Calculated properties

| compound | space group | system | method | remark | defect formation energy [eV] |
|---|---|---|---|---|---|
| Fe2TiO5 | C2/c | neutral Fe vacancy, Fe-rich | r2SCAN+U | - | 7.54 |
| scandium nickel phosphide ScNiP | Pnma | neutral P vacancy defect (Vac_P), P-rich chemical potentials | r²SCAN | - | 4.33 |
| Sc2Se2S | C2/m | neutral Sc vacancy defect (Vac_Sc), Wyckoff 2d, x = 0, y = 0.5, z = 0.5, scandium-rich growth conditions | r²SCAN | - | 7.48 |
| calcium zinc nitride Ca2ZnN2 | I4/mmm | neutral Zn vacancy defect (Vac_Zn), Zn-rich chemical potentials | r²SCAN | - | 2.91 |
| orthorhombic SrSnO3 | Pnma | neutral O vacancy defect (Vac_O), Wyckoff 4c, x = 0.49, y = 0.25, z = 0.57, oxygen-rich | r²SCAN | - | 4.69 |
| monoclinic AlNbO4 | C2/m | neutral O vacancy defect (Vac_O), under O-rich conditions, 4i site with fractional coordinates 0.37, 0, 0.81 | r²SCAN | - | 6.15 |
| ilmenite-type LiNbO3 | R-3 | neutral O vacancy defect (Vac_O), O-rich chemical potentials | r²SCAN | - | 5.82 |
| strontium silver arsenide SrAg3As2 | C2/m | neutral Ag vacancy defect (Vac_Ag), under Ag-rich conditions, 4i site with fractional coordinates 0.31, 0, 0.56 | r²SCAN | - | 0.13 |
| anti-ThCr2Si2-type Gd2BiO2 | - | neutral Bi vacancy defect (Vac_Bi), Bi-rich chemical potentials | r²SCAN | - | 1.13 |
| CdAl4Sb4S | R3m | neutral Sb vacancy defect (Vac_Sb), under Sb-rich growth conditions, 3a site at x = 0, y = 0, z = 0.95 | r2SCAN+rVV10 | ends as Cd on Sb's site beside a vacancy of Cd | 3.24 |
| tungsten molybdenum sulfide WMoS4 | Cmm2 | neutral Mo vacancy defect (Vac_Mo), Mo-rich chemical potentials | r2SCAN+rVV10 | - | 7.13 |
| magnesium platinum silicide Mg2PtSi | P63/mmc | neutral Mg vacancy defect (Vac_Mg), Mg-rich chemical potentials | r²SCAN | - | -0.56 |
| Mg5TeSe4 | I-4m2 | neutral Te vacancy defect (Vac_Te), Te-rich chemical potentials | r2SCAN+rVV10 | - | 3.59 |
| alpha-Al4SiC4 | - | neutral Al vacancy defect (Vac_Al), 2b site (1/3, 2/3, 0.3), Al-rich conditions | r²SCAN | - | 3.93 |
| calcium copper iridium oxide Ca3CuIrO6 | C2/c | neutral Ca vacancy defect (Vac_Ca), at (0.19, 0.42, 0.38), Wyckoff 8f, μ_Ca at the Ca-rich limit | r²SCAN | - | 6.21 |
| neodymium bismuth oxide Nd2BiO2 | I4/mmm | neutral Bi vacancy defect (Vac_Bi), Bi-rich chemical potentials | r²SCAN | - | 1.08 |
| Nb2CS MAX phase | P63/mmc | neutral Nb vacancy, Nb-rich | r²SCAN | - | 1.34 |
| La2Nd2H | P4/mmm | neutral La vacancy, La-rich | r2SCAN+rVV10 | - | 1.68 |
| Ba2B10O17 | P-1 | neutral Ba vacancy, site 2i at 0.23 0.48 0.21, Ba-rich | r²SCAN | - | 11.65 |
| intermetallic Sc6Ru7Ga16 | Fm-3m | neutral Ru vacancy defect (Vac_Ru), under Ru-rich growth conditions, 4a site at x = 0, y = 0, z = 0 | r²SCAN | - | 0.57 |
| intermetallic Mo3Al8 | C2/m | neutral Al vacancy defect (Vac_Al), under Al-rich conditions, 4i site with fractional coordinates 0.46, 0, 0.18 | r²SCAN | - | 2.50 |
| strontium bismuth tantalum oxide SrBi2Ta2O9 | Aea2 | neutral O vacancy defect (Vac_O), Wyck. 8b, frac. coords. 0.25 0.25 0.8, O-rich environment | r²SCAN | Another defect let the crystal relax to a form that is 5 meV per atom lower, so the crystal is unstable at 0 K | 3.63 |
| D0a NbPt3 | - | neutral Pt vacancy defect (Vac_Pt), Wyck. 2b, frac. coords. 0.25 0.75 0.16, Pt-rich environment | r²SCAN | - | 1.41 |
| 4H-ZnS | P63mc | neutral S vacancy defect (Vac_S), 2b site (1/3, 2/3, 0.44), S-rich conditions | r²SCAN | - | 4.07 |